Calculated properties

Formula & Space group & lab value & Theory & Result \\
\hline
Sc3AlN4 & Pmmm & - & GW (G0W0 from PBEsol) & theoretical direct gap E$_g$,dir 1.258 eV \\
CoPt$_2$Si$_6$ & I4/mmm & - & DFT (PBE) & density of states within about 0.2 eV of the Fermi energy 0.172 states/eV per atom; VRH shear modulus G 43.12 GPa; VRH-averaged elastic modulus E 118.4 GPa; elastic stiffness coefficient c$_{11}$ 229.3 GPa; elastic stiffness coefficient c$_{12}$ 85.01 GPa; elastic stiffness coefficient c$_{13}$ 140.7 GPa \\
L12 MnPd$_3$ & - & MnPd3 (tetragonal, I4/mmm): ordered moment 4.1 μB (for Mn, 77 K) & DFT (PBE) & density of states within about 0.2 eV of the Fermi energy 0.952 states/eV per atom; average v$_F$ 3.430 10⁵ m/s; spin polarisation of the electronic states near the Fermi level -14.88 %; maximum atom-resolved spin moment 3.926 μ_B \\
WC & P63mc & WC (P-6m2): density 15.63 g/cm³ (given as specific gravity) & DFT (PBE) & density 12.72 g cm⁻³; average nearest-neighbour interatomic distance 2.006 angstrom; a-axis lattice constant 3.154 angstrom; lattice constant c 11.87 angstrom; avg. NN distance at the W site (4 neighbors) 2.046 angstrom \\